formula & space group & system & functional & result \\
\hline
wurtzite aluminium nitride & P6$_{3}$mc & calcium-calcium pair ($\mathrm{Ca_{Al}}$–$\mathrm{Ca_{Al}}$), charge -1, spin 1/2, about Cs symmetry, nucleus: N with 4 Al at 1.87 to 1.91 Å, 2.83 Å from the atom with the most spin, mean of 2 alike & DFT-HSE06 & isotropic ¹⁴N hyperfine coupling a 3.94 MHz; axial ¹⁴N hyperfine coupling b (A∥ = a + 2b) 2.53 MHz; quadrupole coupling eQVzz/h of ¹⁴N 0.20 MHz; field-gradient asymmetry η 0.37; net spin on the atom (in its Voronoi cell) 0.043 electrons; net s spin on the atom (in its PAW sphere) 0.002 electrons \\
wurtzite gallium mononitride & P6$_{3}$mc & vacancy-zinc pair ($\mathrm{Va_{Ga}}$–$\mathrm{Zn_{Ga}}$), charge -1, spin 3/2, about C1 symmetry, nucleus: N with 3 Ga at 1.93 Å, 3.54 Å from the atom with the most spin & PBEsol on HSE06 geometries & isotropic ¹⁴N hyperfine coupling a 7.74 MHz; axial ¹⁴N hyperfine coupling b (A∥ = a + 2b) 9.18 MHz; quadrupole coupling eQVzz/h of ¹⁴N 2.17 MHz; net spin on the atom (in its Voronoi cell) 0.614 electrons \\